CeKBr5 (C2/c) was studied in HSE06, where its calculated bandgap energy equals 2.2 eV.
Pu2NpF11 (Ibam) was studied in r2SCAN+U, where its local magnetic moment on Np equals 2.67 Bohr magnetons and its local magnetic moment on Pu equals 3.94 Bohr magnetons.
Within r2SCAN shifted to the HSE06 gap + spin-orbit coupling, Te (tellurium) (P63mc) is found to have a calculated absorption onset relative to the band gap of 0.06 eV, a direct-transition absorption onset at α = 10 × 10⁴ cm⁻¹ of 0.57 eV, a direct absorption coefficient at 589 nm of 120 per μm and a photovoltaic efficiency limit of a 0.5 μm film from direct optical transitions of 4.0 %.
NiLaO3 (I4/mcm) was studied in r2SCAN+U, where its formation energy equals -2.5 eV per atom.
Within r2SCAN, Y3Ag4AsS8 (R-3m) is found to have a formation energy relative to the convex hull of 72 meV atom⁻¹, a cohesive energy Ec of 4.29 eV per atom and a crystal density of 5.12 g/cm^3.
Within r2SCAN, DyRh2B2C (I4/mmm) is found to have an EFG Vzz (C) of -2.79 ×10²¹ V/m² and a ηQ(C) of 0.00.
Within HSE06, Cu2TlK2Cl6 (P-1) is found to have a size of the largest magnetic moment inside any copper atomic sphere of 0.43 Bohr magnetons.
Within r2SCAN+U, PtMgCuO4 (Imma) is found to have a Curie–Weiss θ of 11 K.